Computed values

1. C9H8MgN2O6 [Cc]: r2SCAN+rVV10 V_zz at the Mg nucleus 0.56 ×10²¹ V/m², Mg quadrupolar asymmetry parameter η_Q 0.39, magnitude of C_Q(Mg) 2.68 MHz, highest-frequency Mg NQR line 0.780 MHz
2. AcAl(PO4)2 [C2/m]: r²SCAN V_zz at the Al nucleus -1.93 ×10²¹ V/m², Al quadrupolar asymmetry parameter η_Q 0.04, magnitude of C_Q(Al) 6.83 MHz, highest-frequency Al NQR line 2.05 MHz, V_zz at the Ac nucleus -42.6 ×10²¹ V/m², Ac quadrupolar asymmetry parameter η_Q 0.04
3. C13H19ClO3 [#4]: r2SCAN+rVV10 shifted to the HSE06 gap 589 nm refractive index along an indicatrix axis inclined at 15° to a 1.60, n (E ∥ b, λ = 589 nm) 1.62, n(589 nm) at 17° from c 1.67
4. ordered Sn0.5Ge0.5S2 [#12]: r2SCAN+rVV10 mean atoms-in-molecules (AIM) basin volume for Sn 14.0 Å³, mean atoms-in-molecules (AIM) basin volume for Ge 11.1 Å³, mean atoms-in-molecules (AIM) basin volume for S 25.9 Å³
5. Ta3VC2As2 [P3m1]: r²SCAN electron occupation of the 4s subshell per arsenic atom 1.5, occupied As 4s band center relative to the Fermi level -12.25 eV, electron occupation of the 4p subshell per arsenic atom 3.7, occupied As 4p band center relative to the Fermi level -4.35 eV
6. YAg2Al2 [#139]: r²SCAN magnitude of C_Q(Al) 0.927 MHz, highest-frequency Al NQR line 0.278 MHz
7. V6Mo5Al [#71]: r²SCAN ⟨q_Bader⟩(V) 0.61 e, ⟨q_Bader⟩(Mo) -0.75 e, ⟨q_Bader⟩(Al) 0.13 e
8. Ba3PdPt [C2/m]: r²SCAN interband imaginary permittivity ε″ at 0.5 eV 34, interband imaginary permittivity ε″ at 0.75 eV 22, interband imaginary permittivity ε″ at 1 eV 19, interband imaginary permittivity ε″ at 1.25 eV 14, interband imaginary permittivity ε″ at 1.5 eV 11, interband imaginary permittivity ε″ at 2 eV 9.1